Crystal	Space group	System	Theory	Remark	Result	measured
AgCu₂Sn	Pmn2₁	-	PBE+rVV10L	-	density of states within about 0.2 eV of the Fermi level 0.285 states/eV per atom	-
Co₃Al₄	C2/m	-	DFT-PBEsol	-	density of states within about 0.2 eV of the Fermi level 0.889 states/eV per atom	-
FeCo2Ni	P4/mmm	+3.6% biaxial strain in the (001) plane	DFT-PBEsol	-	density of states within about 0.2 eV of the Fermi level 1.154 states/eV per atom; mean Fermi velocity 2.767 10⁵ m/s; spin polarisation near the Fermi level -65.48 %; largest spin moment on one atom 2.432 μB; energy relative to the unstrained cell 20.82 meV/atom; mean in-plane stress, positive in tension 7.706 GPa	-
TiPtSiGe	Pmn2₁	+2% [100] uniaxial strain	SCAN	doubtful: the average over energy may be far from the value at the Fermi level itself, and can even change the other way	density of states within about 0.2 eV of the Fermi level 0.335 states/eV per atom	-
SnCd3Se2Te2	P4mm	-	DFT (LDA)	-	density of states within about 0.2 eV of the Fermi level 0.272 states/eV per atom	-
Ag₃Cu₃Sn₂	Pm	-	PBE+D3(BJ)	-	density of states within about 0.2 eV of the Fermi level 0.251 states/eV per atom	-
Fe₇Ir	P6̄m2	under 4 GPa	r2SCAN+rVV10	-	density of states within about 0.2 eV of the Fermi level 1.133 states/eV per atom	-
4H-Ag	P63/mmc	+1.5% uniaxial strain along [1-100]	DFT-PBEsol	-	density of states within about 0.2 eV of the Fermi level 0.273 states/eV per atom; mean Fermi velocity 13.52 10⁵ m/s; energy relative to the unstrained cell 1.208 meV/atom; uniaxial stress, positive in tension 1.579 GPa	-
ordered Hf₀.₅Ti₀.₅Si₂	Amm2	-1% [001] uniaxial strain	DFT-PBE	-	density of states within about 0.2 eV of the Fermi level 0.226 states/eV per atom	-
Ru3Co3Al2	P-6m2	-	revPBE	-	density of states within about 0.2 eV of the Fermi level 1.204 states/eV per atom; spin polarisation near the Fermi level -14.96 %; largest spin moment on one atom 0.977 μB	-
hcp Pd	P63/mmc	-	BLYP	-	density of states within about 0.2 eV of the Fermi level 2.509 states/eV per atom; mean Fermi velocity 2.175 10⁵ m/s	-
TaTiC₂	P4/mmm	-	optB88-vdW	-	density of states within about 0.2 eV of the Fermi level 0.303 states/eV per atom; mean Fermi velocity 6.763 10⁵ m/s; shear modulus (Hill average) 214.0 GPa; Young's modulus (Hill average) 515.9 GPa; elastic constant C11 567.5 GPa; elastic constant C12 181.2 GPa	-
BaLaCo₂O₆	P4/mmm	ferromagnetically ordered	LDA+U	-	density of states within about 0.2 eV of the Fermi level 0.286 states/eV per atom; spin polarisation near the Fermi level -20.06 %	-
Ga₂Cu	P3̄m1	-	DFT-PBE	-	density of states within about 0.2 eV of the Fermi level 0.289 states/eV per atom; mean Fermi velocity 10.46 10⁵ m/s; Drude plasma energy (mean over directions) 8.525 eV; Drude plasma energy (in the basal plane) 9.484 eV; Drude plasma energy (along c) 6.176 eV; resistivity times mean free path, ρλ (mean over directions) 8.447 10⁻¹⁶ Ω m²	-
Ru₂Co₂PtAl₅	P4mm	+1.2% [001] uniaxial strain	DFT-PBE	-	density of states within about 0.2 eV of the Fermi level 0.414 states/eV per atom; spin polarisation near the Fermi level 5.47 %; largest spin moment on one atom 0.363 μB; energy relative to the unstrained cell 1.315 meV/atom; uniaxial stress, positive in tension 2.800 GPa	-
Pt₄NiGe₅	P3m1	-	DFT-PBEsol	-	density of states within about 0.2 eV of the Fermi level 0.453 states/eV per atom	-
InAuSb₂	P3m1	-	DFT-PBE	-	density of states within about 0.2 eV of the Fermi level 0.530 states/eV per atom; mean Fermi velocity 6.475 10⁵ m/s	-
TiAgCoAl	Pmmm	-	DFT (LDA)	-	density of states within about 0.2 eV of the Fermi level 0.891 states/eV per atom; mean Fermi velocity 3.092 10⁵ m/s	-
Mo₃Ag	P2/m	-	DFT-r2SCAN	-	density of states within about 0.2 eV of the Fermi level 0.728 states/eV per atom; mean Fermi velocity 4.014 10⁵ m/s	-
CoPt	Pm3̄m	-	DFT-PBEsol	-	density of states within about 0.2 eV of the Fermi level 1.711 states/eV per atom; mean Fermi velocity 2.299 10⁵ m/s; spin polarisation near the Fermi level -81.75 %; largest spin moment on one atom 1.886 μB	CoPt (CuAuI type, P4/mmm): ordered moment = 1.6 μB (for Co, ordered)
NbSnS₄	-	2D sheet	DFT-r2SCAN	-	density of states within about 0.2 eV of the Fermi level 0.419 states/eV per atom	-
Al	Ia-3d	-	DFT-PBE	-	density of states within about 0.2 eV of the Fermi level 0.755 states/eV per atom	-
Mn₆GaSn	P6̄m2	ferromagnetically ordered	vdW-DF	-	density of states within about 0.2 eV of the Fermi level 1.345 states/eV per atom; spin polarisation near the Fermi level 39.73 %; largest spin moment on one atom 1.587 μB	-
VO₂	I4₁/amd	under 3 GPa	DFT-r2SCAN	-	density of states within about 0.2 eV of the Fermi level 0.555 states/eV per atom; spin polarisation near the Fermi level 100 %; largest spin moment on one atom 1.114 μB	-
BaMnWHfO₆	F4̄3m	-	DFT-PBEsol	doubtful	density of states within about 0.2 eV of the Fermi level 0.808 states/eV per atom; spin polarisation near the Fermi level 33.71 %	-
Nb3ZrCN3	Pm	-	DFT-PBEsol	-	density of states within about 0.2 eV of the Fermi level 0.379 states/eV per atom	-
D022 VNi₃	I4/mmm	+1% [001] uniaxial strain	DFT-PBEsol	-	density of states within about 0.2 eV of the Fermi level 0.672 states/eV per atom; mean Fermi velocity 2.727 10⁵ m/s; energy relative to the unstrained cell 0.791 meV/atom; uniaxial stress, positive in tension 2.283 GPa	-
WTe₂	-	2D sheet	DFT-PBE	-	density of states within about 0.2 eV of the Fermi level 0.164 states/eV per atom	-
ZrCoSi₄	Amm2	-	DFT-PBEsol	-	density of states within about 0.2 eV of the Fermi level 0.545 states/eV per atom	-
Pb₃GeSn₂	P3m1	-	rev-vdW-DF2	-	density of states within about 0.2 eV of the Fermi level 0.215 states/eV per atom	-
PtBi2	P31m	-	DFT (LDA)	-	density of states within about 0.2 eV of the Fermi level 0.391 states/eV per atom; energy relative to the Pa-3 structure 29.61 meV/atom	-
NbO₂	P4₂/mnm	with the lattice vectors of RuO₂	DFT-PBEsol	-	density of states within about 0.2 eV of the Fermi level 0.683 states/eV per atom	-